Calculated properties

## bare (010) surface of β-Ga$_{2}$O$_{3}$, reaction Ga* + 3 HCl(g) + N2H4(g) → Ga vacancy holding 3 H + GaCl3(N2H4)(g) at a top Ga atom (originally bonded to 3 O), A = 1.37 nm² per surface cell
ωB97M-V//r²SCAN+rVV10 results
remark: not checked against measurements; the surface is metastable, as it has a lower form
net reaction energy per atom removed: -5.37 eV

## isolated N adatom on the bare NiAl(110) surface
r²SCAN+rVV10 results
distance to the closest Ni atom at the transition state for the easiest surface hop: 1.76 angstrom
height above the topmost atom of the clean surface at the saddle point of the lowest-barrier hop: 0.93 angstrom
Bader charge at the transition state for the most favourable hop: -1.58 e
absolute Hirshfeld spin moment of the adatom at the saddle point of the easiest hop: 0.00 μ_B

## α-quartz SiO2(0001) with 9.7 geminal silanols per nm², ordered monolayer of the aminosilane C15H36N2Si (O-H* + R-SiMe2(NMe2) → O-SiMe2R* + HNMe2, R = 11-aminoundecyl), 3.25 molecules per nm², 2 per cell
rev-vdW-DF2 results
total number of gauche linkages in the tails: 1 per cell
average number of molecule–surface bonds: 1 per molecule
average Si(molecule)–O(surface) bond distance: 1.69 angstrom

## aqueous-phase Si–N bond cleavage by H2O, assisted by H$_{3}$PO$_{4}$, at the SiF$_{2}$-NH linkage of the ring SiF$_{2}$NH(SiH$_{2}$NH)$_{3}$ (cluster model of silicon nitride), 3 additional explicit waters, etchant concentration 1 mol/L, associative mechanism, alternative to the lowest-energy path located
LC-ωPBE-D3(BJ)/SMD//B3LYP-D4 results
remark: this method missed its lab check; ωB97M-V's Si-N barriers are far below those from measured etch rates
overall free-energy barrier ΔG‡ (25 °C, largest climb from the reactants or any earlier minimum): 43.0 kJ mol⁻¹

## I2* → 2 I* on the Al-terminated (10-11) surface of Ni$_{2}$Al$_{3}$
r²SCAN+rVV10//rev-vdW-DF2 results
remark: the same calculation in rev-vdW-DF2 missed its lab check; no saddle, as the path falls straight to the products; a reactant or product has no intact minimum
energy of the highest point on the proposed path relative to the gas-phase reactant: -1.82 eV

## AgCl (100) surface, reaction Ag(THF)* + Cl* → Ag vacancy + AgCl(THF)(g) at a top Ag atom (originally bonded to 4 Cl), A = 1.81 nm² per surface cell
ωB97M-V//r²SCAN+rVV10 results
remark: not checked against measurements; the whole slab distorted, so it may not be the real surface
energy change on desorption of the etch product: 2.91 eV

## 4H-silicon carbide, Ti incorporated on the Si sublattice paired with O incorporated on the C sublattice, 4H host, C-sublattice h site and Si-sublattice k site, +1 charge state, spin-1/2, near-Cs symmetry
DD-PBE0 on HSE06 geometries results
total spin population on the C atoms: 0.04 electrons
total spin population on the O atoms: 0.04 electrons
total spin population on the Si atoms: 0.10 electrons
total spin population on the Ti atoms: 0.82 electrons

## cubic CuZn (Pm-3m), (112)[-1-11] shear loading, all other σ$_{ij}$ = 0
r²SCAN results
strain normal to the shear plane at 6.6% shear strain: 2.0 %
strain normal to the shear plane at 7% shear strain: 2.2 %
strain normal to the shear plane at 10.5% shear strain: 3.3 %

## O vacancy with added H and OH near the interface of SiO2 on the polar faces of 4H-SiC, 0.9 Å into a-SiO$_{2}$ from interface 1, SiO$_{2}$/4H-SiC(0001) (Si face)
r²SCAN results
remark: one site in one model; shallow levels aren't counted; a lower structure may be missing
stable charge state q at E$_{F}$ = E$_{V}$ (4H-SiC): 2 e
most stable charge state when E$_{F}$ lies at the CBM of 4H-SiC: 0.00 e

## amorphous In-Ga-Zn-O (In:Ga:Zn = 2:1:3), In atom (with a share of the trapped electrons; neighbours O at 2.12, 2.14, 2.14 and 2.25 Å; nearest metal In at 3.18 Å; 2.01 Å from the defect) at an O vacancy (charge 0; the missing O was bonded to 3 In; nearest metals In at 1.9 Å, In at 2.0 Å, In at 2.6 Å, Ga at 2.7 Å and Ga at 3.2 Å)
LAK ΔSCF on r²SCAN geometries results
remark: not checked against measurements; a learned potential made the glass
E$_{B}$(In 3d) − ⟨E$_{B}$(In 3d, defect-free film)⟩: -0.64 eV

## w-aluminum nitride, Co incorporated on the Al sublattice, 1 × 10^20 defects per cm^3, each with charge +1 and 5 unpaired electrons, no phonon scattering by free carriers
r²SCAN + T-matrix and Boltzmann transport results
remark: this method missed its lab check on dopants that give free carriers; the defect's scattering is probably a little low; leaves out scattering by the defect's spin or reorientation
lattice thermal conductivity perpendicular to the c axis at room temperature: 191 W m⁻¹ K⁻¹
phonon thermal conductivity parallel to the c-axis at room temperature: 183 W m⁻¹ K⁻¹

## an extra N atom in amorphous Mo2C, in one cell, at the highest saddle of the easiest endless path, with nearby atoms Mo 1.87, Mo 1.98, Mo 2.05 Å away, without zero-point energy
r²SCAN results
remark: not checked against measurements; a saddle's energy may be too low, if the glass itself settled; a most stable site has a host atom moved to another place, and a lower one may have been missed; for H in metallic glasses such barriers are mostly above the measured ones; a learned potential made the glass
diffusion activation energy E$_{D}$: 2.42 eV

## the reaction (CH3)3CNH2* → CH3C(CH2)(CH3)NH2* + H* on Ir(111) precovered with 7.8 NH per nm², 1.03 nm² cell
rev-vdW-DF2 results
remark: this method missed its lab check on clean surfaces' barriers; the layer has a lower arrangement that the search missed; the barrier may be too high, as the path starts above the reactants' lowest state; the layer rearranges into a higher form than its reference, and a lower one may exist; it binds differently on the clean surface
E$_{TS}$(covered) − E$_{TS}$(clean), both relative to the gas phase: 1.94 eV

## cubic Rh (rhodium) (Fm-3m), (111) cleavage through a layer of substitutional Cr on Rh sites, 1 Cr per 4 primitive in-plane unit cells (planar density 4.0 × 10¹⁴ cm⁻²), electrically neutral cell, fracture plane between layers initially 2.19 Å apart
PBEsol on rescaled r²SCAN geometries results
remark: not checked against measurements
relaxed W$_{sep}$ (total for the two surfaces): 5.11 J m-2

## 4H-SiC (space group P6₃mc) in which V replaces 2.78% of the C atoms (1.3×10²¹ cm⁻³), periodic array of neutral dopants, hexagonal site beside 4 Si, at the undoped r2SCAN lattice, site symmetry m, no SOC
LAK on r²SCAN geometries results
remark: not checked against measurements; another form is close in energy, and other methods may prefer it
dopant-induced energy shift of the lowest level arising from conduction-band-edge splitting in the majority-spin channel: -0.213 eV
lowest majority-spin CBM sublevel spectral weight: 60 %
doping-induced shift of the second-lowest majority-spin CBM sublevel: 0.217 eV
majority-spin spectral weight of the second-lowest split conduction-band-edge level: 20 %

## m-hafnium oxide, H at an interstitial site paired with S incorporated on the O sublattice, O sublattice position coordinated by 3 Hf atoms, mean separation 2.08 Å, total spin magnetization 1 μB (charge state 0), 0 μB (charge state -1)
HISS + one-dimensional multiphonon theory with HSE06 coupling results
remark: one charge is never the lowest (negative U); depends on where the coupling is taken; such values missed their lab check badly, and real capture can be far faster
direct nonradiative multiphonon electron capture cross section at room temperature, initial charge state 0: 1.9e-16 cm²

## surface reaction TaBr$_{5}$* → TaBr$_{4}$* + Br* on silicon-terminated TaSi$_{2}$(10-12) precovered with 3.9 N(CH$_{3}$)$_{2}$/nm², lateral cell area: 1.53 nm²
harmonic transition-state theory on rev-vdW-DF2 results
remark: this method missed its lab check on clean surfaces' barriers; the surface itself rearranges; may be too fast, as any rise to the separated fragments isn't counted
log10 of the reactive sticking probability at 300 °C, assuming no blocking by the layer: -4.3

## bixbyite In$_{2}$O$_{3}$(111) after fluorination to 3.4 bridging F atoms per nm², etch step *InF + *O + HF(g) + HF(g) → *InF-F + *O-H + HF(g) (HF splitting its H-F bond over InF and O, with a second HF as the proton's relay), at a site with one In that starts bonded to O at 2.15, O at 2.16, O at 2.20, O at 2.25, O at 2.27 and F at 2.28 Å, 1.78 nm² cell
HSE06-D3(BJ)//r²SCAN+rVV10 results
remark: not checked against measurements
reaction energy ΔE$_{r}$ (free reactants → free products): -1.09 eV

## cubic diamond (carbon), N substitutional paired with a Be substitutional, charge +1, spin 1, about C3v symmetry, nucleus: C with 4 C at 1.51 to 1.55 Å, 1.51 Å from the atom with the most spin, mean of 6 alike
r²SCAN on HSE06 geometries results
net unpaired spin inside the atomic Voronoi polyhedron: 0.024 electrons

## Si2H6 adsorbed on Ni-terminated δ-Ni2Si(100) (axes b < a < c) precovered with 2.9 PF3 per nm², 1.05 nm² cell
r²SCAN+rVV10//rev-vdW-DF2 results
remark: the same calculation in rev-vdW-DF2 missed its lab check on clean surfaces; the layer rearranges into a higher form than its reference, and a lower one may exist; it may split as it lands
E$_{ad}$ (negative = bound): -3.09 eV
adsorption energy difference from the bare surface (positive if weaker): 0.36 eV

## gaseous MoCp2Cl, name: chlorobis(cyclopentadienyl)molybdenum
G0W0@ωB97X-D3(BJ)//ωB97X-D3(BJ) results
remark: not checked against measurements
binding energy of occupied level 7 counted down from the HOMO, degenerate levels counted once: 10.1 eV
binding energy of occupied level 8 counted down from the HOMO, degenerate levels counted once: 10.3 eV
binding energy of occupied level 9 counted down from the HOMO, degenerate levels counted once: 10.8 eV
binding energy of occupied level 10 counted down from the HOMO, degenerate levels counted once: 10.9 eV
binding energy of occupied level 11 counted down from the HOMO, degenerate levels counted once: 12.7 eV
binding energy of occupied level 12 counted down from the HOMO, degenerate levels counted once: 13.4 eV

## the first transition state in the aqueous cleavage of the Si-Si bond of Si(OH)3-SiF3 (a cluster model of silicon) by HF, 3 further explicit waters, etchant at 1 mol/L, associative path; at this point: Si-F forms and 2 H transfers
ωB97M-V/SMD//B3LYP-D4 results
Si-Si Wiberg bond order (bond to the leaving group): 0.81
net atomic charge of the silicon centre from intrinsic atomic orbitals: 1.51 e
intrinsic atomic orbital (IAO) charge of the departing silicon: 1.57 e
Wiberg bond index of the forming Si–F bond: 0.23

## bare rutile TiO2(110), Cl atom (in Cl3Ti; bonded to Ti, and to Ti of the surface; one of 2 alike) of the adsorbed product of the step TiCl4 → TiCl3* + Cl*, coverage 0.87 per nm²
r²SCAN+rVV10 results
remark: the product may have lower forms
d_Cl-Ti: 2.43 angstrom
r(Cl_ads–Ti_surf): 2.52 angstrom
height above the topmost non-hydrogen atom of the adsorbate-free surface: 1.2 angstrom

## clean α-Al$_{2}$O$_{3}$(1-102) surface, Cl atom (bonded to Al of the surface) of reacted SiMe3Cl (split into C3H9Si (on O) and Cl (on Al)), adsorbed at an areal density of 0.82/nm²
HSE06 ΔSCF on r²SCAN+rVV10 geometries results
remark: its lab check passed, but had no case like this; other products may be lower
Cl 2p3/2 core-level binding energy (CLBE, from the surface's pre-adsorption vacuum level, aligned to one measured peak): 202.97 eV